Simulation summary

compound & symmetry & system & functional & remark & result \\
\hline
a single Cu adatom on Ti(0001) & - & - & PBEsol & the same calculation in r2SCAN+rVV10 missed its lab check on metal adatoms; the program warned about an electronic state & energy of adsorption from the free atom (negative for stable adsorption) -3.883 eV \\
Zr$_{2}$CuSi$_{4}$ & Cmcm & r2SCAN structure, axes c < a < b & r²SCAN + Boltzmann transport with a constant relaxation time & this method missed its lab check on Hall coefficients for a constant mean free path; a component's sign depends on the scattering that is assumed; so anisotropic that a polycrystal's value can lie far from the mean & ordinary low-field Hall coefficient R$_{H}$ for B ∥ a at 295 K (negative for electrons) 7.95 ×10⁻¹⁰ m³/C; initial slope dρ_H/dB of the ordinary Hall resistivity for B ∥ b at 295 K (negative if electron-like) -0.616 ×10⁻¹⁰ m³/C; normal Hall coefficient at 295 K in a weak magnetic field parallel to c (negative for n-type conduction) 11.6 ×10⁻¹⁰ m³/C; 295 K ordinary Hall coeff. (low field, avg. over directions, − for electrons, + for holes) 6.30 ×10⁻¹⁰ m³/C \\
the gas-phase dissociation Ru(CO)(CNMe) → Ru(CO) + CNMe & - & CNMe: methyl isocyanide & B2GP-PLYP-D3(BJ)//ωB97X-D3(BJ) & not checked against measurements; a ground state's spin is unsure & 0 K bond dissociation energy 2.17 eV \\
the aqueous reaction CH3C(O)OOH + SiH(OH)(GeH3)2 → CH3COOH + SiH(OH)(GeH3)(OGeH3) & - & undissociated molecules at 1 mol/L in pure water, no explicit solvent & r²SCAN-D4/SMD//B3LYP-D4 & checked against only a few measurements & ΔG at 25 °C -438.4 kJ mol⁻¹ \\